{"compound": "Ca4Sr4Ba", "space_group": "I4/mmm, #139", "system": "neutral N in an interstitial position, 27 atoms per supercell, pure elements as reference", "method": "r2SCAN+SOC", "remark": "doubtful: it includes the strain energy of another functional's geometry", "energy of formation [eV]": -2.02}